DFT results

| crystal | space group | case | functional | remark | result |
|---|---|---|---|---|---|
| the reaction 5 Mo(C6H6)2(g) + Si3H8(g) → Mo5Si3(s) + 10 C6H6(g) + 4 H2(g) | - | - | ωB97M(2) with measured sublimation enthalpies and rev-vdW-DF2's formation energy of the solid | the same calculation in ωB97M-V missed its lab check | enthalpy of reaction at 298 K -10.36 eV |
| a-In-Zn-O (cation ratio In:Zn = 2:1) | - | O atom (bonded to 2 In and 2 Zn; 2.72 Å from the defect) at an O vacancy holding one H (charge -1; as H on metal; the missing O was bonded to 4 In; nearest metals In at 2.0 Å, In at 2.2 Å, In at 2.3 Å, In at 2.6 Å and Zn at 3.5 Å) | DFT (r2SCAN) | such values missed their lab check; a learned potential made the glass; it may ionize in a larger cell; metals trap two of the electrons, and in HSE06 such forms are almost never as stable as charge +1 | ¹⁷O quadrupole coupling constant (C_Q) 3.90 MHz; electric-field-gradient (EFG) asymmetry η 0.28 |
| a-In-Zn-O (cation ratio In:Zn = 1:2) | - | O atom (neighbours Zn at 1.93 Å (which has 3 O), Zn at 2.01 Å (4 O), In at 2.18 Å (6 O), In at 2.20 Å (5 O); 2.59 Å from the defect) at an O vacancy (charge +2; the missing O was bonded to 3 In and 1 Zn; nearest metals In at 2.2 Å, Zn at 2.2 Å, In at 2.5 Å, In at 2.5 Å and Zn at 3.2 Å) | LAK on r²SCAN geometries | such values missed their lab check; a learned potential made the glass; includes a lasting rearrangement of the glass | ¹⁷O quadrupole coupling constant (C_Q) 3.18 MHz; electric-field-gradient (EFG) asymmetry η 0.46 |
| ferroelectric orthorhombic HfO2 | - | substitutional tantalum impurity at the hafnium site neighboring a substitutional lanthanum impurity at the hafnium site, charge -1, spin 1/2, about C1 symmetry, nucleus: O with 2 Hf at 2.06 to 2.16 Å, 1 Ta at 2.17 Å and 1 La at 2.89 Å, 2.17 Å from the atom with the most spin | hybrid DFT (HSE06) | the electron may be partly the host's own | ¹⁷O HFC principal value A_ii (lowest in magnitude) 5.00 MHz; ¹⁷O A-tensor eigenvalue of intermediate magnitude 6.60 MHz; ¹⁷O principal hyperfine coupling constant (largest in magnitude) -7.00 MHz; core-polarization contribution to the ¹⁷O isotropic hyperfine coupling constant 1.75 MHz |
| amorphous phase of In-Ga-Zn-O with 1:2:1 cation stoichiometry | - | O atom (neighbours Ga at 1.81 Å (which has 4 O), Ga at 1.86 Å (4 O), In at 2.25 Å (4 O); 2.67 Å from the defect) at an O vacancy holding one H (charge -1; as H on metal; the missing O was bonded to 1 In, 1 Ga and 1 Zn; nearest metals Zn at 1.7 Å, Ga at 1.9 Å, In at 2.6 Å, Ga at 3.0 Å and Ga at 3.4 Å) | LAK on r²SCAN geometries | such values missed their lab check; a learned potential made the glass; it may ionize in a larger cell; metals trap two of the electrons, and in HSE06 such forms are almost never as stable as charge +1 | ¹⁷O quadrupole coupling constant (C_Q) 5.27 MHz; electric-field-gradient (EFG) asymmetry η 0.62 |
| a-Ga-Zn-O (cation ratio Ga:Zn = 1:1) | - | O atom (neighbours Ga at 1.88 Å (which has 4 O), Ga at 1.91 Å (4 O), Zn at 1.91 Å (3 O); 2.35 Å from the defect) at an O vacancy (charge +2; the missing O was bonded to 1 Ga and 3 Zn; nearest metals Ga at 2.1 Å, Zn at 2.2 Å, Zn at 2.3 Å, Zn at 2.4 Å and Zn at 3.7 Å), 1 eV broadening applied, energy calibrant: measured ZnO peak | r²SCAN with half a core hole | such values missed their lab check; a learned potential made the glass | O K-edge XANES onset energy at σ = 0.25 Mb 531.97 eV; spectral centroid E_c of the oxygen K-edge absorption in the range 528 to 548 eV 538.97 eV; O K-edge NEXAFS peak position (1st of 3) 534.7 eV; E_peak (O K-edge XAS, 2nd of 3 peaks) 538.8 eV; O K-edge XANES peak position (peak 3 of 3) 542.5 eV |
| rhombohedral LaAlO3 | - | substitutional titanium impurity at the aluminum site, lowest-energy structure taken separately for each charge | DFT (r2SCAN) | rough, as the host's stress is far from linear; not checked against measurements | lowest diagonal component of the elastic dipole tensor in its principal axes, for charge state +1 and a Fermi level at the valence band edge (positive if it swells the crystal) 6.6 eV; second-largest principal value of the elastic dipole tensor P_ij at q = +1 with the Fermi level at the valence band edge (positive sign for expansion) 7.3 eV; largest eigenvalue of the defect force-dipole tensor at charge +1, with the Fermi level at the valence band edge (positive when the defect expands the lattice) 7.3 eV |
| Ge | - | substitutional cadmium, net charge -2 e | HSE06 (partly with r²SCAN force constants) + T-matrix | not checked against measurements | lowest resonance frequency of phonon scattering from scattering phase shifts, sharp and broad resonances alike 1.7 THz |
| bare Si0.5Ge0.5(100) slab with surface dimers buckled in a p(2 × 2) pattern | - | Cl atom (bonded to Ta, and to Si of the surface) of intact adsorbed TaCl5, coverage 0.82 × 10¹⁴ cm⁻² | r²SCAN on r²SCAN+rVV10 geometries | one random arrangement of the alloy; partly dissociated, with a bond stretched by over 18% | ground-state Bader charge of Cl -0.72 e; Bader charge on core-ionised Cl, counting the hole's positive charge -0.06 e; gain in QTAIM electron population of the adsorbate due to the core hole (exaggerates the charge transfer) 0.23 |
| amorphous In-Ga-Zn oxide (In:Ga:Zn = 3:1:1) | - | O atom (bonded to 4 In at 2.10 to 2.40 Å), defect-free, quenched sample 6 | LAK on r²SCAN geometries | such values missed their lab check; a learned potential made the glass | ¹⁷O quadrupole coupling constant (C_Q) 1.79 MHz |
| 2H-WSe2 | P6_3/mmc | substitutional phosphorus impurity at the selenium site neighboring a substitutional niobium impurity at the tungsten site, 2H polytype, at the measured lattice, charge 0, Cs symmetry, local vibrational mode: the highest of 3 | RPBE | - | harmonic frequency ω 367 cm^-1 |
| reaction SiH4* + F* -> SiH3* + HF* on silicon-terminated NbSi2(10-12) precovered with 16.3 F/nm² | - | simulation cell of 1.53 nm² in the surface plane | harmonic transition-state theory on r²SCAN+rVV10//rev-vdW-DF2 | the same calculation in rev-vdW-DF2 missed its lab check on clean surfaces' barriers; the surface itself rearranges; it may split as it lands; the layer rearranges into a higher form than its reference, and a lower one may exist; the layer has a lower arrangement that the search missed; may include a further rebuilding of the surface; only an estimate, as no saddle converged | base-10 logarithm of the per-site forward rate constant in s⁻¹ at 200 °C and unit coverages -18.2; base-10 logarithm of the per-site forward rate constant in s⁻¹ at 300 °C and unit coverages -12.7; base-10 logarithm of the per-site forward rate constant in s⁻¹ at 400 °C and unit coverages -8.9 |